A surface O atom (bonded to 3 La; level with the surface's top heavy atom; one of 9 alike) of bare (0001)-oriented slab of hexagonal La$_{2}$O$_{3}$ was studied in r2SCAN on r2SCAN+rVV10 geometries (remark: a little less sure, as it converged slowly), where its q$_{Bader}$(O) with the core hole (hole charge included) equals -0.83 e.
Within CCSD(T)//ωB97X-D3(BJ), the electron-induced dipolar dissociation of gaseous AlFCl$_{2}$ into Cl⁻ and AlFCl⁺ (remark: not checked against measurements) is found to have a thermochemical threshold at 0 K of 9.65 eV.
AlH(Me-amd) adsorbed on Al-terminated θ-CuAl2(001) (Me-amd: N,N'-dimethylacetamidinate) was studied in RPBE//rev-vdW-DF2 (remark: the same calculation in rev-vdW-DF2 missed its lab check), where its formation energy (reference phases: Al(s), CH$_{4}$(g), NH$_{3}$(g), H$_{2}$(g)) equals 4.53 eV.
Within DFT-r2SCAN, an O atom (bonded to 2 In, 1 Ga and 1 Zn; 3.96 Å from the defect) at interstitial H (charge -1; as a hydroxyl; nearest metals In at 2.4 Å, In at 2.5 Å, In at 2.9 Å, Ga at 2.9 Å and Ga at 3.3 Å) in amorphous In-Ga-Zn-O (In:Ga:Zn = 3:1:1) (remark: such values missed their lab check; a learned potential made the glass; metals trap two of the electrons, and in HSE06 such forms are almost never as stable as charge +1; the sign means little, as η is near 1) is found to have a ¹⁷O quadrupolar coupling constant C_Q of -1.19 MHz and a quadrupolar asymmetry of 0.90.
electron-attachment-induced dissociation of gaseous AsI into As⁻ and a neutral iodine atom was studied in r2SCAN-D4//ωB97X-D3(BJ) (remark: not checked against measurements), where its thermochemical threshold at 0 K equals 1.40 eV.
Within r2SCAN+rVV10, single Cu atom on freestanding pristine monolayer 1H-WS$_{2}$ (activated state for permeation through the membrane) is found to have a ΔE$_{def}$(sheet) of 4.11 eV.
Within harmonic transition-state theory on optB88-vdW//rev-vdW-DF2, the bond scission of adsorbed C$_{2}$H$_{6}$ that gives C$_{2}$H$_{5}$* and H* on nickel (111) (remark: the same calculation in rev-vdW-DF2 missed its lab check on barriers) is found to have a log10 k$_{fwd}$ (s⁻¹) at 200 °C of 4.2, a log10 k$_{fwd}$ (s⁻¹) at 300 °C of 5.5, a log10 k$_{fwd}$ (s⁻¹) at 400 °C of 6.4, a log10 k$_{b}$ (s⁻¹ per site, unit coverages) at 300 °C of 8.2 and a log10 of the reactive sticking probability at 300 °C of -5.9.
the reaction 3 RhF6(g) + 17 SiH3Cl(g) → Rh3Si4(s) + 9/2 SiF4(g) + 17/2 SiCl2(g) + 51/2 H2(g) was studied in ωB97M-V with measured sublimation enthalpies and rev-vdW-DF2's formation energy of the solid (remark: this method missed its lab check), where its reaction enthalpy ΔH at T = 298 K equals -49.54 eV.
N occupying the oxygen site in a-InGaZnO$_{4}$ cooled from the melt at 270 K/ps (O site, original bond lengths Ga–O 1.88 Å, In–O 2.08 and 2.36 Å, Zn–O 2.28 Å, E$_{F}$ at the CBM, referenced to ½N$_{2}$ and ½O$_{2}$) was studied in DD-PBE0 (remark: a learned potential made the glass; not checked against measurements, and a related check on crystals missed; a single hole may be bound too weakly; one site in one model), where its defect formation energy, q = 0 equals 4.70 eV.
gaseous RhF6 (name: rhodium hexafluoride) was studied in PBE0-D3(BJ)//ωB97X-D3(BJ) (remark: the doublet is spin-contaminated, so the true gap may differ much), where its ΔE$_{el}$(quartet → doublet) equals 0.46 eV.
the gas-phase reaction cyclo[C(CH3)(SiH3)CHCHCHCH] → cyclo[C(SiH3)CHCHCHCH] + CH3 was studied in a collision-limit estimate on ωB97M(2)//PBE0-D3(BJ) with Lindemann falloff (remark: not checked against measurements), where its log10 of the upper limit to the rate constant in s⁻¹ at 300 °C in 100 Pa of N$_{2}$ equals -8.6.
Within PBE0-D3(BJ)//ωB97X-D3(BJ), gaseous WOCl (name: chlorooxotungsten) (remark: not checked against measurements) is found to have an IE_v of 9.18 eV, an AIE of 8.53 eV and an EA (vertical) of 1.61 eV.
Within DFT-r2SCAN, an O atom (bonded to 1 In and 2 Ga; 2.98 Å from the defect) at an O vacancy holding one H (charge +1; as H on metal; the missing O was bonded to 1 In and 2 Ga; nearest metals Ga at 1.9 Å, Ga at 2.0 Å, In at 2.3 Å, In at 3.3 Å and Ga at 3.5 Å) in a-In-Ga-O (cation ratio In:Ga = 1:2) (remark: not checked against measurements; a learned potential made the glass; without the cell's charged background, about 0.2 eV higher per unit of positive charge; with the core hole its sign may differ) is found to have an O 1s binding energy shift without final-state effects, relative to the O average in the defect-free film of 0.15 eV and a defect-induced initial-state shift in the O 1s binding energy of the same atom of 0.03 eV.
Co(CO)$_{3}$(NO) on Si(100)-(2×1) with each dimer atom capped by a single Cl (molecular adsorption, coverage 0.85 nm⁻²) was studied in r2SCAN+rVV10 (remark: not checked against measurements), where its ΔE$_{ads}$ (negative means binding) equals -0.32 eV.
Within transition-state theory on rev-vdW-DF2//r2SCAN+rVV10, tetrakis(ethylmethylamido)hafnium adsorbed on a full inhibitor layer of acetylacetone (enol) (bound by Hacac → C5H7O2* + ½ H2; 2.7 per nm²), less one molecule per cell, on W(110) (clean surface) (in-plane cell area 1.48 nm², pressure of the gas 10 Pa) (remark: not checked against measurements; with estimated vibrations) is found to have a log10 of the equilibrium fractional coverage by the intact molecule at 250 °C, ignoring reactions of -8.7.
Within binary-encounter-Bethe (BEB) theory on Hartree-Fock orbitals with an ωB97M-V threshold, gaseous Hf(NCO)2 (name: bis(isocyanato)hafnium) (remark: not checked against measurements; Hartree-Fock's electronic state may differ from DFT's) is found to have a total electron impact ionisation cross-section at 8 eV of 0.0687 Å², a total electron impact ionisation cross-section at 10 eV of 0.704 Å², a total electron impact ionisation cross-section at 12 eV of 1.27 Å², a total electron impact ionisation cross-section at 15 eV of 2.58 Å², a total electron impact ionisation cross-section at 20 eV of 4.72 Å² and a total electron impact ionisation cross-section at 30 eV of 8.34 Å².
LuNi (space group Pnma) (r2SCAN-optimized geometry with lattice parameters b < c < a) was studied in DFT-r2SCAN, where its G/A (ballistic) across (001) equals 0.390 ×10¹⁵ S/m², its G/A (ballistic) across (100) equals 0.555 ×10¹⁵ S/m², its G/A (ballistic) across (010) equals 0.638 ×10¹⁵ S/m², its G/A (ballistic) across (110) equals 0.651 ×10¹⁵ S/m², its G/A (ballistic) across (101) equals 0.464 ×10¹⁵ S/m² and its G/A (ballistic) across (011) equals 0.555 ×10¹⁵ S/m².
the gas-phase dissociative ionization e⁻ + Si(iBu)F3 → SiF3⁺ + iBu + 2 e⁻ was studied in r2SCAN-D4//ωB97X-D3(BJ) (remark: not checked against measurements), where its thermochemical threshold at 0 K equals 13.13 eV.
the product complex for the gas-phase ligand-exchange reaction MoOCl$_{4}$ + Zn(C$_{2}$H$_{5}$)$_{2}$ → MoO(C$_{2}$H$_{5}$)Cl$_{3}$ + Zn(C$_{2}$H$_{5}$)Cl (singlet state) was studied in r2SCAN-D4//ωB97X-D3(BJ) (ωB97X-V for some structures) (remark: not checked against measurements), where its ΔH_298 with respect to the isolated reactants equals -141.8 kJ/mol.
An interstitial Ta atom in 4H-SiC (space group P6$_{3}$mc) was studied in DFT-HSE06 (remark: a lower state may be missing; spin-orbit coupling matters here, and is left out; less sure for a partly filled d or f shell; the host's gap may be too narrow; this method missed its lab check), where its (0/1-) CTL above the VBM equals 2.71 eV and its (0/1-) CTL below the CBM equals 0.42 eV.
Within DFT-r2SCAN, Cl-doped amorphous In-Ga-O (one Cl_O, In:Ga = 3:1) (O site, original bond lengths 1.97 Å (Ga) and 2.12, 2.19, 2.32 Å (In)) (remark: a learned potential made the glass; not checked against measurements; one site in one model; in a larger cell the conduction band may take its electrons; includes a lasting rearrangement of the glass) is found to have a (1+/1-) CTL below the CBM of -0.94 eV.
Within r2SCAN ΔSCF on r2SCAN+rVV10 geometries, a Ru atom (in C10H9Ru; bonded to 8 C, and to 3 Ru of the surface) of reacted RuCp2 (split into C10H9Ru (on Ru) and H (on Ru)) on bare Ru(0001) (coverage 0.99 per nm²) (remark: not checked against measurements; other products may be lower; less sure for a transition metal in a compound) is found to have a core-level Ru 3d5/2 binding-energy shift (relative to Ru bonded to 10 C in gaseous RuCp2, after adding the adsorbate-free surface's work function) of -0.65 eV, an initial-state part of the Ru 3d5/2 shift (relative to Ru bonded to 10 C in gaseous RuCp2, after adding the adsorbate-free surface's work function) of 2.25 eV and a final-state (screening) part of the Ru 3d5/2 shift (relative to Ru bonded to 10 C in gaseous RuCp2, after adding the adsorbate-free surface's work function) of -2.90 eV.
the gas-phase EI fragmentation CH$_{2}$FCH$_{2}$F + e⁻ → [CH$_{2}$F]⁺ + CH$_{2}$F + 2e⁻ (parent molecule: 1,2-difluoroethane) was studied in CCSD(T)//ωB97X-D3(BJ), where its thermochemical threshold at 0 K equals 12.92 eV.
gaseous SiMe3Cl (name: chlorotrimethylsilane) was studied in ωB97M-V without VV10//ωB97X-D3(BJ) (remark: not checked against measurements), where its rotationally averaged electronic polarisability in the static limit equals 11.6 Å^3.
MoCl5 adsorbed on a full inhibitor layer of butanethiol (bound by BuSH + OH* → C4H9S* + H2O; 4.1 per nm²), less one molecule per cell, on a-WO$_{3}$ with 4.1 OH/nm² (W native oxide model) (1.46 nm² periodic slab model) was studied in HSE06-D3(BJ)//r2SCAN+rVV10 (remark: not checked against measurements; includes a rearrangement of the surface; one patch of a glass that a learned potential made), where its adsorption energy for molecular (undissociated) adsorption, negative if favourable equals -1.53 eV.
Within harmonic transition-state theory on RPBE//rev-vdW-DF2, H transfer from adsorbed CpH to the Hf/N-terminated HfN(100) surface to form adsorbed Cp (remark: the program warned about an electronic state) is found to have a log10 k$_{fwd}$ (s⁻¹) at 200 °C of 5.8, a log10 k$_{fwd}$ (s⁻¹) at 300 °C of 7.2, a log10 k$_{fwd}$ (s⁻¹) at 400 °C of 8.3, a log10 k$_{b}$ (s⁻¹ per site, unit coverages) at 300 °C of -0.9 and a log10 of the reactive sticking probability at 300 °C of -5.2.
*HCHO → *CH$_{2}$ + *O on t-WSi$_{2}$(112) (tetragonal phase, Si-terminated) was studied in rev-vdW-DF2 (remark: the surface itself rearranges), where its C-O bond length in the transition state (breaking bond) equals 1.98 Å, its rigid-slab imaginary frequency at the first-order saddle point, given as a positive number equals 433 cm⁻¹, its net adsorbate charge at the transition state from Bader analysis equals -1.91 e and its ZPE correction to the forward barrier equals -0.09 eV.
The reaction Mo(cht)(CO)3 → Mo(cht)(CO)2* + CO (Mo(cht)(CO)3 = tricarbonyl(cycloheptatriene)molybdenum) at a full inhibitor layer of butylphosphonic acid (bound by BuPO3H2 + OH* → PC4H10O3* + H2O; 3.4 per nm²) on a-SiO$_{2}$ (4.1 OH/nm²) (1.45 nm² periodic slab model) was studied in optB88-vdW//r2SCAN+rVV10 (remark: not checked against measurements; from a constrained structure, not a true saddle; one patch of a glass that a learned potential made; the slab has a lower form), where its TS energy relative to separated reactants equals 2.97 eV, its activation barrier from the adsorbed state equals 3.94 eV and its change in transition-state energy due to the inhibitor (inhibited − uninhibited, most favorable site on each) equals 2.55 eV.
Within LDA + Kubo-Greenwood on PBEsol geometries, randomly placed interstitial O atoms in Al3Ti (space group I4/mmm) (D022 structure, 3.1 per 100 lattice sites, atoms at rest, averaged over directions) (remark: not checked against measurements) is found to have a residual electrical resistivity of 58.5 uOhm cm and a ratio of residual resistivity ρ$_{0}$ to defect content of 19 μΩ cm per % of sites.
A Zn atom (bonded to 4 O; 3.84 Å from the defect) at an O vacancy holding one H (charge +1; as H on metal; the missing O was bonded to 1 In and 2 Zn; nearest metals Zn at 1.9 Å, In at 2.0 Å, Zn at 2.0 Å, In at 3.2 Å and Zn at 3.3 Å) in a-In-Zn-O (cation ratio In:Zn = 1:2) was studied in DFT-r2SCAN (remark: such values missed their lab check; a learned potential made the glass), where its ⁶⁷Zn NQCC (C_Q) equals 20.6 MHz and its quadrupolar asymmetry equals 0.70.
Within DFT-r2SCAN, a substrate-free layer, 1.88 nm thick, parallel to the (0001) plane of TaN (space group P-6m2) (thickness 13 atomic layers, two Ta-terminated surfaces, T = 300 K, I ∥ [1-100]) (remark: not checked against measurements; magnetic here, unlike the bulk, perhaps spuriously; functionals differ widely on its moments; another spin state competes) is found to have a width-normalized ballistic conductance at ΔE$_{F}$ = -0.2 eV of 9.96 G₀/nm, a width-normalized ballistic conductance at ΔE$_{F}$ = -0.1 eV of 8.05 G₀/nm, a width-normalized ballistic conductance at ΔE$_{F}$ = +0.1 eV of 5.77 G₀/nm and a width-normalized ballistic conductance at ΔE$_{F}$ = +0.2 eV of 5.27 G₀/nm.
ZrO$_{2}$ in the polar orthorhombic phase (space group Pca2_1, No. 29) with uncompensated V_O on 4.69% of O sites (unstrained Zr$_{32}$O$_{61}$ supercell) was studied in DFT (LDA) (remark: not checked against measurements), where its ⟨ε^S⟩, static relative permittivity equals 24.5, its ⟨ε$_{∞}$⟩ equals 6.40, its long-axis (a) static dielectric constant, strain-clamped equals 22.1, its static dielectric constant along b at fixed strain equals 26.4 and its low-frequency dielectric constant along [001], the polar axis, at constant strain equals 25.2.